Calculated properties

α-cristobalite SiO<sub>2</sub>(101) terminated by 4.9 non-geminal single silanol groups per nm², reaction O-Mn(C5H5)* + H2S → O-Mn(SH)* + CpH (co-reactant's ligand exchange; following O-H* + MnCp2 → O-Mn(C5H5)* + CpH; the grafted Mn is bonded to one O and one OH of the surface), lateral cell area of 1.63 nm² by r²SCAN+rVV10 (remark: the reference surface isn't in its lowest form; the reference surface relaxed to a lower form) → d(H–C) at the TS (bond formed) 1.59 Å, d(Mn–S) at the TS (bond formed) 2.50 Å, transition-state interatomic distance of the S–H bond broken in the reaction 1.54 Å, TS bond length r(Mn–C), shortest of 5 bonds broken in the reaction 2.29 Å, TS bond length r(Mn–C), longest of 5 bonds broken in the reaction 3.25 Å, minimum possible magnitude of the imaginary frequency at the saddle point 419 1/cm
OH-covered bixbyite In<sub>2</sub>O<sub>3</sub>(111), bridging OH site density 3.4 per nm², reaction (O)2InMe* + H2O → (O)2In(OH)* + CH4 (co-reactant's ligand exchange; following O-H* + InMe3 → O-InMe2* + CH4 and then O-H* + O-InMe2* → (O)2InMe* + CH4; the grafted In is bonded to three O of the surface), lateral cell area of 1.78 nm² by r²SCAN+rVV10 → d(H–C) at the TS (bond formed) 1.42 Å, d(In–O) at the TS (bond formed) 2.17 Å, transition-state interatomic distance of the O–H bond broken in the reaction 1.25 Å, transition-state interatomic distance of the In–C bond broken in the reaction 2.39 Å, minimum possible magnitude of the imaginary frequency at the saddle point 1391 1/cm